Calculated properties

| Formula | Space group | Theory | Result |
|---|---|---|---|
| Al6ZnCuLa2 | #99 | HSE06 | E_form -0.52 eV per atom |
| Cs2Rb2OBr2 | #139 | MACE-MPA-0 (machine-learned potential) | K0 13 GPa |